First-principles data

RPBE-D3//r2SCAN+rVV10 predicts that AlMe3 adsorbed on hydroxylated bixbyite Y2O3(111), with 3.1 bridging OH per nm² (coverage 0.52 per nm², intact) (remark: not checked against measurements; counts from the monomer, though the vapour can be largely dimers) has a ΔE$_{ads}$ (negative means binding) of -2.34 eV.